| crystal | space group | system | method | result |
|---|---|---|---|---|
| MnCr2Se4 | C2/m | (100) surface, ending in half a plane of Mn over 2 Se | r²SCAN | average surface energy 0.55 J/m2; isotropic part of the mean tensile surface stress -0.1 N/m |
| FeSnF4(100) | P-1, no. 2 | F termination above Fe and, on the other side, SnF termination above F | r2SCAN+U | average surface energy 0.35 J/m2; isotropic part of the mean tensile surface stress -0.4 N/m |
| BiHgN(011) | P-1, no. 2 | 0.5 Hg (out of BiHg) termination above N and, on the other side, BiHg0.5 (out of BiHg) termination above Hg | r2SCAN+rVV10 | average surface energy 0.21 J/m2; isotropic part of the mean tensile surface stress 0.1 N/m |
| Ca2GaRuO6 | P21/c | (001) surface, ending in Ca2O2 over 2 O and, on the other side, ending in 2 O over GaRu | r²SCAN | average surface energy 1.40 J/m2; energy of occupied surface states above the valence band maximum 0.40 eV; isotropic part of the mean tensile surface stress 1.6 N/m |